Simulation summary

Q: What does DFT (r2SCAN) give for SnFeNbLi in No. 216?
A: The a-axis lattice constant is 6.119 angstrom.

Task: estimate the rVV10 result for an ultrathin sheet of At in No. 64 (4 ML).
Answer: electron affinity χ 5.2 eV

Task: estimate the PBEsol+DMFT result for Ru substituting for Fe in ScFeCo2Sb2 in Pmn21 (1 in 4).
Answer: largest persistent d-electron local moment in the paramagnet 2.584 μB and max. d-shell μ_inst 2.783 μB

Task: estimate the DFT (r2SCAN) result for the (100) surface of In2GaAl2Sb5 in I-4m2 (8.9 Å film).
Answer: electron affinity χ 4.0 eV

Task: estimate the HSE06+D3(BJ) result for a neutral Pt-site vacancy (VPt) (site 2 of 2) in ordered TiPtS₁.₅Se₂.₅ in No. 6 (24 atoms per supercell, pure elements as reference) (remark: doubtful: it includes the strain energy of another functional's geometry).
Answer: energy of formation 4.6 eV

Task: estimate the r²SCAN+rVV10 result for a Ga dopant on a Ge site (GaGe) (site 3 of 4) in ordered GeS₀.₂₅Se₀.₇₅ in No. 6 (6.25% Ga-doped).
Answer: net spin magnetisation per cell 1 μB and largest local spin magnetic moment μ_spin 0.232 μB

Q: What does DFT (LDA) give for Ag₃RbCs₂As₂ in No. 166?
A: The ΔH_mix relative to Cs₃Ag₃As₂ (R3̄m) and Rb₃Ag₃As₂ (R3̄m) is 24.37 meV per atom.

Task: estimate the HSE12s+SOC result for the (100) surface of ordered In₀.₄Ga₀.₄Al₀.₂As in No. 119 (6.2-Å-thick slab).
Answer: electron affinity χ 4.7 eV